According to DFT (PBE), gadolinium borate (GdBO3) (space group P21/c, no. 14) has a formation energy of -2.9 eV per atom.